Formula, Method, Remark, Result
"silver(111) grown on zinc fluoride (100), lattice match 2", r2SCAN+rVV10, this method failed a lab check: work of separation, work of separation 0.483 J/m²
calcium fluoride (110) on top of lanthanum hafnate (110), r2SCAN+rVV10 with HSE06 band edges, -, valence offset (film less substrate) -2.38 eV; conduction offset (film less substrate) 1.21 eV